First-principles data

compound & symmetry & functional & Δ$_{SO}$ [eV] & valence-band spin splitting [meV] & valence-band spin-splitting coefficient α [eV Å] & energy separation of the spin-split conduction bands [meV] & CB spin-splitting coefficient α [eV Å] \\
\hline
Zn$_2$SnSe$_4$ & I-42m & r2SCAN+SOC & 0.37 & 0.00 & 0.14 & 0.00 & 0.12 \\